{"compound": "PuRb2O2F4", "space_group": "C2/m, No. 12", "method": "r2SCAN+U", "atomic volume [A^3/atom]": 17.8}
{"compound": "Sc2CuAl8", "space_group": "P4/mmm", "method": "r²SCAN", "atomic volume [A^3/atom]": 16.7}